Calculated properties

## BiSc₄Te₃ in I4/mmm
HSE06 hybrid DFT results
DOS near E_F (about ±0.4 eV): 0.531 states/eV per atom

## Re₄YSi₂ in P4₂/mnm
r2SCAN meta-GGA results
a: 7.357 Å
unit cell dimension c: 4.128 Å
mass per unit volume: 13.23 g/cc
⟨d_NN⟩: 2.518 Å
closest atom–atom distance: 2.438 Å

## Nb3Mo3Pt2 in R32
r2SCAN meta-GGA results
mass per unit volume: 12.11 g/cc
⟨d_NN⟩: 2.608 Å
a: 7.170 Å
unit cell dimension c: 8.842 Å
mean interatomic distance between molybdenum and its 14 nearest neighbouring atoms: 2.951 Å
mean interatomic distance between niobium and its 14 nearest neighbouring atoms: 2.958 Å

## PtRu₂Nb in P4/mmm, Mo-for-Nb substitution (Mo_Nb), 1 of 8 replaced
r2SCAN meta-GGA results
DOS near E_F (about ±0.4 eV): 0.699 states/eV per atom

## SnAl₂Zr₅ in Fmmm
r2SCAN meta-GGA results
DOS near E_F (about ±0.4 eV): 1.106 states/eV per atom

## ordered Sn₀.₃₇₅Ge₀.₅₆₂₅Si₀.₀₆₂₅ in Cm
BEEF-vdW results
DOS near E_F (about ±0.4 eV): 0.124 states/eV per atom

## AlGa₅N₆ in C222, neutral N self-interstitial (Nᵢ), 24-site supercell, all Δμ = 0 relative to the elemental phases
vdW-DF results
remark: doubtful: it includes the strain energy of another functional's geometry
formation energy E_f: 5.41 eV

## Ga₃NPAs in P3m1, neutral vacancy on the As sublattice (V_As) (site 1 of 2), 36-site supercell, all Δμ = 0 relative to the elemental phases
DFT-LDA results
remark: doubtful: it includes the strain energy of another functional's geometry
formation energy E_f: 2.19 eV